Simulation summary

## 3C-SiC, carbon-site chlorine, net charge +2, 1 unpaired e⁻, 1E20 defects/cc, temperature 300 K, relaxation-time approx., free-carrier scattering omitted
PBEsol (partly with r2SCAN force constants) + T-matrix and Boltzmann transport results
remark: the same calculation in r2SCAN missed its lab check on dopants that give free carriers; the defect's scattering is probably a little low; leaves out scattering by the defect's spin or reorientation; may not be converged in the phonon mesh; from a small supercell, whose images affect the defect strongly
vibrational frequency below which modes carry 50% of the phonon heat flux: 2.7 THz
phonon MFP Λ at κ$_{cum}$/κ$_{L}$ = 50%: 1200 nm